Computed values

compound; symmetry; functional; theoretical band-gap energy [eV]
rhombohedral CaSb2O4; No. 166; r2SCAN+rVV10; 2.31